Simulation summary

According to G₀W₀@r2SCAN, NbZrFeO6 (#102) has a minimum direct quasiparticle gap within a single spin channel (G_0W_0, r²SCAN starting point) of 3.30 eV, a CBM spin splitting (G0W0, r²SCAN starting point) of 0.00 eV, a fundamental gap from single-shot GW on top of r²SCAN of 3.23 eV and a VBM spin splitting from G0W0 with an r2SCAN starting point of 0.00 eV.